| Formula | Theory | Shortest Li nearest-neighbour distance [angstrom] | d_max from Li to its first coordination shell [angstrom] |
|---|---|---|---|
| double perovskite NbLa₂LiO₆ | HSE | 2.154 | 2.209 |